Calculated properties

Formula	System	Functional	Remark	Reaction threshold energy from thermochemistry at 0 K [eV]
gas-phase DEA pathway from Sb(CF3)2 to the fragment anion CF3⁻ and its neutral counterpart Sb(CF3)	-	B2GP-PLYP-D3(BJ)//ωB97X-D3(BJ)	not checked against measurements	0.44
gas-phase dissociative electron attachment e⁻ + GaMe2Et → GaMe2 + C2H5⁻	-	ωB97M-V//ωB97X-D3(BJ)	not checked against measurements	3.25
gas-phase dissociative electron attachment e⁻ + MoCl3(OtBu) → MoCl2(OtBu) + Cl⁻	-	PBE0-D3(BJ)//ωB97X-D3(BJ)	not checked against measurements	-0.09
gas-phase ion-pair formation e⁻ + SiHEt → SiH⁻ + C2H5⁺ + e⁻	-	ωB97M-V//ωB97X-D3(BJ)	not checked against measurements	9.87
the gas-phase dissociative ionization e⁻ + Si(SiH3)F → Si(SiH3) + F⁺ + 2 e⁻	-	CCSD(T)//ωB97X-D3(BJ)	not checked against measurements	23.29
the gas-phase ion-pair formation e⁻ + GeMe3(dmae) → GeMe2(dmae)⁺ + CH3⁻ + e⁻	dmae: 2-dimethylaminoethoxo	B2GP-PLYP-D3(BJ)//ωB97X-D3(BJ)	not checked against measurements	7.69
the gas-phase ion-pair formation e⁻ + LaI3 → LaI2⁺ + I⁻ + e⁻	-	ωB97M-V//ωB97X-D3(BJ)	not checked against measurements	6.87
the gas-phase ion-pair formation e⁻ + Mo(O)MeCl → MoMeCl⁺ + O⁻ + e⁻	-	ωB97M-V//ωB97X-D3(BJ)	not checked against measurements; unsure, as CCSD(T) disagrees	13.05
the gas-phase ion-pair formation e⁻ + SiH(OMe)3 → SiH(OMe)2⁺ + OCH3⁻ + e⁻	-	ωB97M-V//ωB97X-D3(BJ)	not checked against measurements	9.99
gas-phase dissociative electron attachment e⁻ + AuMe(N2) → Au(N2)⁻ + CH3	-	B2GP-PLYP-D3(BJ)//ωB97X-D3(BJ)	not checked against measurements	1.06
F atom elimination from C2F3I upon gas-phase electron capture to leave the CFICF⁻ anion	parent molecule: trifluoroiodoethylene	PBE0-D3(BJ)//ωB97X-D3(BJ)	not checked against measurements	2.79
the gas-phase dissociative electron attachment e⁻ + PdOBr → PdO + Br⁻	-	B2GP-PLYP-D3(BJ)//ωB97X-D3(BJ)	not checked against measurements	-0.65